Computed values

[DFT (r2SCAN)] Os2KO6 (P-1): formation energy = -1.34 eV/atom